- 4H-carborundum, Cl_{C}-B_{C}, 4H polytype, charge -1, spin 1/2, on the hexagonal site of C and the quasi-cubic site of C, about C1 symmetry, nucleus: C with 4 Si at 1.83 to 1.90 Å, 1.83 Å from the atom with the most spin: hybrid DFT (HSE06) isotropic ¹³C hyperfine coupling a 24.8 MHz, axial ¹³C hyperfine coupling b (A∥ = a + 2b) 2.49 MHz, net spin on the atom (in its Voronoi cell) 0.034 electrons, net s spin on the atom (in its PAW sphere) 0.003 electrons, net p spin on the atom (in its PAW sphere) 0.007 electrons